1. β-SrSi2: r²SCAN, from the optical spectrum free-carrier plasma frequency ωp 3.65 eV
2. monoclinic Zn2As3Br [Cc]: HSE06 hybrid DFT average volume per atom 25.2 Å³/atom
3. hexagonal AcTe [P6_3/mmc]: r2SCAN meta-GGA formation energy per atom -1.74 eV/atom
4. orthorhombic PtGeS [Pmn2_1]: r2SCAN meta-GGA average volume per atom 17.7 Å³/atom
5. cubic RhCuBe2 [Fm-3m]: DFT (PBEsol) electron-phonon-coupling-weighted log-average phonon energy 24.1 meV, λep⟨(ħω)²⟩ 383 meV²
6. TiRe2 [I4/mmm]: r2SCAN meta-GGA formation energy per atom -0.40 eV/atom
7. Li2FeF5 [Cm]: r²SCAN+U computed bandgap 3.59 eV
8. HfBF [P-3m1], wavelength: 633, thickness: 10: PBEsol, for the best-conducting or the mean polarisation energy ħω_pl of the lowest plasma resonance (highest-conductivity or mean polarisation) 15.59 eV